Task: estimate the HSE06+rVV10 on r2SCAN+rVV10 geometries result for one Sc atom on free-standing pristine monolayer 1T-PtS2 (remark: the same calculation in r2SCAN+rVV10 missed its lab check).
Answer: binding energy (at its deepest site, against the free atom, positive if bound) 5.77 eV and energy relative to the free atom (at the transition state for passing through) -3.52 eV

Q: What does ωB97M-V//r2SCAN+rVV10 give for atomic H adsorbed on bare α-quartz SiO2(0001), closed by siloxane bridges (coverage of 0.70 nm⁻²) (remark: not checked against measurements)?
A: The adsorption energy (negative if bound) is 0.02 eV and the adsorption energy (against half a free H2 molecule) is 2.37 eV.